{"formula": "Pu2PaLi3S6", "sg": "C2/m", "xc": "r2SCAN", "resistivity times mean free path along worst axis [×10⁻¹⁶ Ω m²]": 241, "spin polarisation of current [%]": 100}
{"formula": "Pb2B2O5", "sg": "P1", "xc": "r2SCAN", "formation energy [eV/atom]": -2.1}
{"formula": "LaI2Cl", "sg": "Cmcm", "xc": "r2SCAN+rVV10 shifted to the HSE06 gap", "refractive index at long wavelengths": 2.11, "electronic permittivity": 4.46, "refractive index at 589 nm": 2.20, "birefringence at long wavelengths": 0.153, "birefringence at 589 nm": 0.185, "Abbe number": 18}
{"formula": "La2Ba2Sb2O", "sg": "I4/mmm", "xc": "r2SCAN+rVV10", "permittivity at 633 nm (ε1)": 8.0, "permittivity at 633 nm (ε2)": 4.4}